Crystal & Space group & Case & Functional & Remark & Formation energy per atom [eV per atom] \\
\hline
RuPt2Te6 & C2/m, No. 12 & - & DFT (PBE) & - & -0.31 \\
GaAlN2 & P3m1 & P3m1 order with 25% unlike pairs & PET-OMAD-S (machine-learned potential) & - & -1.05 \\
Rb2SnPbI6 & P4/mmm & - & DFT (PBEsol) & - & -1.09 \\
Cr2WAlN4 & P3m1 & - & PW91 & doubtful: it includes the strain energy of another functional's geometry & -0.74 \\
MgHgSnGeO6 & R3, No. 146 & - & DFT (LDA) & doubtful: it includes the strain energy of another functional's geometry & -1.79 \\
PtPb4 & P4/nbm, No. 125 & - & MACE-MPA-0 (machine-learned potential) & - & -0.14 \\
Mg7Mn & Fm-3m, No. 225 & - & MACE-MPA-0 (machine-learned potential) & not the ground state & 0.10 \\
MgTiS3 & Cm & - & DFT (r2SCAN) & - & -1.46 \\